First-principles data

DFT (r2SCAN) predicts that Sr2MgPt4As3 (space group P-4m2) has a mean Bader charge on strontium atoms of 1.43 e, a mean Bader charge on magnesium atoms of 1.56 e, a mean Bader charge on platinum atoms of -0.99 e and a mean Bader charge on arsenic atoms of -0.15 e.
r2SCAN+rVV10 gives AgBi$_{2}$S$_{5}$Y (space group Cmc2$_{1}$, orthorhombic) a mean Bader charge on silver atoms of 0.38 e, a mean Bader charge on yttrium atoms of 2.00 e, a mean Bader charge on bismuth atoms of 1.34 e and a mean Bader charge on sulfur atoms of -1.01 e.
DFT (r2SCAN) predicts that HfTi3N2 (space group Amm2) has a mean Bader charge on hafnium atoms of 0.75 e, a mean Bader charge on titanium atoms of 1.10 e and a mean Bader charge on nitrogen atoms of -2.03 e.
DFT (r2SCAN) gives Li2CeF6 (space group P-31m, no. 162) a mean Bader charge on lithium atoms of 0.92 e, a mean Bader charge on cerium atoms of 2.67 e and a mean Bader charge on fluorine atoms of -0.75 e.
r2SCAN+rVV10 predicts that C$_{12}$H$_{8}$Cl$_{2}$O$_{9}$Pb$_{2}$S$_{2}$ (space group P$\bar{1}$, triclinic) has a mean Bader charge on lead atoms of 1.54 e, a mean Bader charge on hydrogen atoms of 0.22 e, a mean Bader charge on carbon atoms of 0.09 e, a mean Bader charge on oxygen atoms of -1.35 e, a mean Bader charge on sulfur atoms of 3.36 e and a mean Bader charge on chlorine atoms of -0.25 e.
DFT (r2SCAN) gives Sr3Ca2Cu (space group Immm) a mean Bader charge on strontium atoms of 0.99 e, a mean Bader charge on calcium atoms of -0.48 e and a mean Bader charge on copper atoms of -2.00 e.
r2SCAN+U gives TlZnVF6 (space group Imma) a mean Bader charge on thallium atoms of 0.92 e, a mean Bader charge on zinc atoms of 1.54 e, a mean Bader charge on vanadium atoms of 2.13 e and a mean Bader charge on fluorine atoms of -0.76 e.
DFT (r2SCAN) gives BiCaGdO$_{6}$Ra (space group C2/c, monoclinic) a mean Bader charge on radium atoms of 1.60 e, a mean Bader charge on calcium atoms of 1.64 e, a mean Bader charge on gadolinium atoms of 2.13 e, a mean Bader charge on bismuth atoms of 2.57 e and a mean Bader charge on oxygen atoms of -1.32 e.
DFT (r2SCAN) gives LiO$_{7}$P$_{2}$Tl (space group P2$_{1}$, monoclinic) a mean Bader charge on lithium atoms of 0.92 e, a mean Bader charge on thallium atoms of 1.84 e, a mean Bader charge on phosphorus atoms of 3.88 e and a mean Bader charge on oxygen atoms of -1.50 e.
DFT (r2SCAN) gives Al$_{2}$CoCrRh$_{2}$Ti$_{2}$ (space group P$\bar{4}$m2, tetragonal) a mean Bader charge on titanium atoms of 1.39 e, a mean Bader charge on chromium atoms of -0.02 e, a mean Bader charge on cobalt atoms of -0.86 e, a mean Bader charge on rhodium atoms of -2.47 e and a mean Bader charge on aluminum atoms of 1.52 e.
r2SCAN+rVV10 gives C$_{5}$H$_{6}$Cl$_{2}$GaN (space group P$\bar{1}$, triclinic) a mean Bader charge on nitrogen atoms of -1.40 e, a mean Bader charge on hydrogen atoms of 0.04 e, a mean Bader charge on gallium atoms of 1.50 e, a mean Bader charge on carbon atoms of 0.19 e and a mean Bader charge on chlorine atoms of -0.65 e.
r2SCAN+rVV10 gives C5H5ClN2 (space group P21/c) a mean Bader charge on carbon atoms of 0.35 e, a mean Bader charge on hydrogen atoms of 0.23 e, a mean Bader charge on nitrogen atoms of -1.31 e and a mean Bader charge on chlorine atoms of -0.26 e.
DFT (r2SCAN) gives Ag$_{3}$Al$_{5}$Ca$_{2}$ (space group Ibam, orthorhombic) a mean Bader charge on calcium atoms of 1.40 e, a mean Bader charge on silver atoms of -1.81 e and a mean Bader charge on aluminum atoms of 0.52 e.
DFT (r2SCAN) gives PtRh$_{2}$Sc$_{4}$Zn (space group R$\bar{3}$m, rhombohedral) a mean Bader charge on scandium atoms of 1.58 e, a mean Bader charge on rhodium atoms of -1.75 e, a mean Bader charge on platinum atoms of -1.96 e and a mean Bader charge on zinc atoms of -0.86 e.
DFT (r2SCAN) gives LiEu2Fe2N3 (space group C2/c) a mean Bader charge on lithium atoms of 0.84 e, a mean Bader charge on europium atoms of 1.44 e, a mean Bader charge on iron atoms of 0.57 e and a mean Bader charge on nitrogen atoms of -1.62 e.
DFT (r2SCAN) gives B$_{2}$CeRh$_{3}$ (space group P6/mmm, hexagonal) a mean Bader charge on cerium atoms of 1.40 e, a mean Bader charge on rhodium atoms of -0.40 e and a mean Bader charge on boron atoms of -0.11 e.
r2SCAN+rVV10 predicts that NpRhSe$_{3}$Tl (space group Cmcm, orthorhombic) has a mean Bader charge on thallium atoms of 0.54 e, a mean Bader charge on rhodium atoms of -0.04 e, a mean Bader charge on neptunium atoms of 1.76 e and a mean Bader charge on selenium atoms of -0.75 e.
r2SCAN+rVV10 gives C$_{14}$H$_{38}$N$_{4}$NiO$_{10}$ (space group P$\bar{1}$, triclinic) a mean Bader charge on nitrogen atoms of -1.12 e, a mean Bader charge on hydrogen atoms of 0.26 e, a mean Bader charge on nickel atoms of 1.22 e, a mean Bader charge on carbon atoms of 0.43 e and a mean Bader charge on oxygen atoms of -1.28 e.
DFT (r2SCAN) predicts that Fe$_{5}$Pt (space group P4/mmm, tetragonal) has a mean Bader charge on iron atoms of 0.17 e and a mean Bader charge on platinum atoms of -0.86 e.
r2SCAN+rVV10 gives palladium ditelluride (space group Cmc2$_{1}$, orthorhombic) a mean Bader charge on palladium atoms of -0.16 e and a mean Bader charge on tellurium atoms of 0.08 e.
DFT (r2SCAN) gives Ag$_{6}$GaMg$_{5}$ (space group Immm, orthorhombic) a mean Bader charge on magnesium atoms of 1.56 e, a mean Bader charge on silver atoms of -1.31 e and a mean Bader charge on gallium atoms of 0.04 e.
DFT (r2SCAN) gives As$_{3}$Ge$_{3}$Sc$_{10}$ (space group P$\bar{6}$2m, hexagonal) a mean Bader charge on scandium atoms of 1.34 e, a mean Bader charge on germanium atoms of -2.26 e and a mean Bader charge on arsenic atoms of -2.08 e.
DFT (r2SCAN) gives Rh$_{5}$ScTi$_{4}$ (space group P4/mmm, tetragonal) a mean Bader charge on scandium atoms of 1.54 e, a mean Bader charge on titanium atoms of 1.46 e and a mean Bader charge on rhodium atoms of -1.48 e.
DFT (r2SCAN) predicts that Cu$_{2}$TiZn$_{2}$ (space group Immm, orthorhombic) has a mean Bader charge on titanium atoms of 1.17 e, a mean Bader charge on copper atoms of -0.26 e and a mean Bader charge on zinc atoms of -0.33 e.
DFT (r2SCAN) gives Fe$_{3}$Ti$_{2}$ (space group I4/mmm, tetragonal) a mean Bader charge on titanium atoms of 1.22 e and a mean Bader charge on iron atoms of -0.81 e.
DFT (r2SCAN) predicts that Mg$_{5}$Pd$_{3}$ (space group I4/mcm, tetragonal) has a mean Bader charge on magnesium atoms of 1.51 e and a mean Bader charge on palladium atoms of -2.52 e.
r2SCAN+U predicts that Cl$_{4}$I$_{2}$NpTl$_{2}$ (space group I4/mmm, tetragonal) has a mean Bader charge on thallium atoms of 0.75 e, a mean Bader charge on neptunium atoms of 2.21 e, a mean Bader charge on iodine atoms of -0.54 e and a mean Bader charge on chlorine atoms of -0.66 e.
DFT (r2SCAN) predicts that Cu$_{2}$MgP$_{4}$ (space group Fddd, orthorhombic) has a mean Bader charge on magnesium atoms of 1.62 e, a mean Bader charge on copper atoms of 0.32 e and a mean Bader charge on phosphorus atoms of -0.56 e.
DFT (r2SCAN) predicts that Dy$_{2}$Ge$_{3}$Pt$_{9}$ (space group C2/c, monoclinic) has a mean Bader charge on dysprosium atoms of 1.78 e, a mean Bader charge on platinum atoms of -0.63 e and a mean Bader charge on germanium atoms of 0.70 e.
r2SCAN+U gives CeCsO$_{7}$Ta$_{2}$ (space group P4/mmm, tetragonal) a mean Bader charge on cesium atoms of 0.90 e, a mean Bader charge on cerium atoms of 2.19 e, a mean Bader charge on tantalum atoms of 2.98 e and a mean Bader charge on oxygen atoms of -1.29 e.
r2SCAN+rVV10 gives AgCaNSr$_{2}$ (space group P4/mmm, tetragonal) a mean Bader charge on strontium atoms of 1.28 e, a mean Bader charge on calcium atoms of 1.31 e, a mean Bader charge on silver atoms of -1.82 e and a mean Bader charge on nitrogen atoms of -2.05 e.
DFT (r2SCAN) predicts that Ag$_{2}$Ga (space group Cmcm, orthorhombic) has a mean Bader charge on silver atoms of -0.10 e and a mean Bader charge on gallium atoms of 0.21 e.